DFT results

We ran DFT (PBEsol) on cubic PbTiO3 in Pm-3m and found that its wavenumber of the lowest-lying optical phonon at the Brillouin zone centre (negative if imaginary) is -147.0 cm-1.
We ran BLYP on Mg4SSe2Te in Cm and found that its average volume per atom is 28.4 Å^3/atom.
We ran DFT-LDA on Hf2S2SeTe in P3m1 (biaxial ε∥ = +2.4%, (0001) plane) and found that its average volume per atom is 23.6 Å^3/atom.
We ran PET-OMat-S (machine-learned potential) on Mg6AuSb in Amm2 (remark: without LO-TO splitting) and found that its top zone-centre optical mode is 278 cm-1.